CuFeCoGe2 [Pmma] by vdW-DF2 -> density of states within about 0.4 eV of the Fermi level 0.800 states/eV per atom
Cs2Sr2PAs [P4mm] by SevenNet-l3i5+D3(BJ) (machine-learned potential) -> bulk modulus 17 GPa
monoclinic Cu2InPd8(100) slab [C2/m, no. 12], slab thickness = 13.2 Å by HSEsol -> theoretical band gap 0.00 eV
Rb3Mn2Br7 [I4/mmm], (100) surface, 7.9 Å film by HISS (remark: not the ground state; doubtful: it includes the strain energy of another functional's geometry) -> surface energy 0.15 J/m2
Ba2NF [R-3m], (10-10) surface, 10.2 Å film by r2SCAN meta-GGA -> mean distance to the nearest neighbour 2.531 Å, distance between the film's outermost nuclei 9.241 Å, shortest distance between two atoms 2.256 Å
tetragonal O4SnSr2 [P42/ncm, no. 138], Fe_Sn, 1 out of 4 by r2SCAN meta-GGA -> substitution energy 1.36 eV
tetragonal SnTi3 [I4/mmm, no. 139] by optPBE-vdW (remark: doubtful: it includes the strain energy of another functional's geometry) -> energy of formation -0.26 eV/atom
triclinic Bi2Br7Rb(010) slab [P-1, no. 2], slab thickness = 9.1 Å by HISS -> ionization energy 7.84 eV
monoclinic La2Rh2Zn [C2/c, no. 15] by PBEsol+DMFT -> largest lasting moment of a d shell in the paramagnet 0.031 μB, largest instantaneous moment of a d shell 1.167 μB, mass enhancement of the quasiparticles 1.039
tetragonal Mo2TaTi [P4/mmm, no. 123], Hf_Ta, 1 out of 8 by HSE06 hybrid DFT -> substitution energy 0.87 eV
monoclinic AlInN3Sc [C2/c, no. 15] by DFT (PBEsol) -> bulk modulus 209 GPa
monoclinic O7Sc2V2 [C2/m, no. 12] by r2SCAN+D3(BJ) -> net moment 0.18 μB/atom
tetragonal As4Hg2SiSn [I-4, no. 82] by HSE06 hybrid DFT -> theoretical gap between filled and empty levels 0.017 eV
Sc3AsTe2 [C2/c] by HSE06 hybrid DFT (remark: doubtful: it includes the strain energy of another functional's geometry) -> energy of formation -1.41 eV/atom
orthorhombic GeSiTi(010) slab [Fdd2, no. 43], slab thickness = 10.8 Å by DFT (PBEsol) -> theoretical band gap 0.00 eV
rhombohedral Au6Ba2MgSi(11-20) slab [R-3m, no. 166], slab thickness = 10.1 Å by DFT (PBEsol) -> work function 4.04 eV
Rh2Sc7Se2, (010)-cut slab, thickness: approx. 14 Å, indexing: ordered cell, substitution: Ir for outermost Rh by optB88-vdW -> theoretical band gap 0.00 eV
ScZr3O [Pm-3m], Ti substituting for Sc, 1 in 8 by DFT (PBEsol) -> substitution energy 0.04 eV
rhombohedral IrLaNi2(11-20) slab [R3m, no. 160], slab thickness = 6.3 Å by PBEsol+DMFT -> largest lasting moment of a d shell in the paramagnet 0.309 μB, largest instantaneous moment of a d shell 1.052 μB, mass enhancement of the quasiparticles 1.609
tetragonal Al3PdRh2 [P4/mmm, no. 123] by LAK -> density of states within about 0.4 eV of the Fermi level 0.312 states/eV per atom
AuCu7 [Fm-3m], neutral Au-on-Cu antisite (next to 12 Cu), 32-atom cell, Cu-rich by r2SCAN meta-GGA -> defect formation energy -0.44 eV
monoclinic Cu6PdPt5 [P2/m, no. 10] by r2SCAN meta-GGA -> density of states within about 0.4 eV of the Fermi level 0.965 states/eV per atom
monoclinic FeOSe [P21/c, no. 14] by HSE06 hybrid DFT (remark: doubtful: it includes the strain energy of another functional's geometry) -> energy of formation -0.37 eV/atom
monoclinic AgAuTe(001) slab [C2/m, no. 12], slab thickness = 5.6 Å by HSE06 hybrid DFT (remark: doubtful) -> theoretical smallest direct gap 1.027 eV